Computed values

formula	symmetry	functional	min. optical phonon freq. at Γ (imag. as negative) [cm⁻¹]
Ru<sub>2</sub>Co<sub>2</sub>PtNi	#123	DFT-r2SCAN	96.10